DFT results

| compound | space group | theory | calculated absorption edge offset above E_g [eV] | absorption threshold for vertical transitions at α = 10 μm⁻¹ [eV] | direct absorption coefficient at 589 nm [per μm] | ideal solar cell efficiency for a 0.5 μm thick absorber with direct absorption only [%] |
|---|---|---|---|---|---|---|
| MgCu₂O₄ | I4₁/amd | r2SCAN shifted to the HSE06 gap | 0.30 | 3.13 | 0.00 | 6.8 |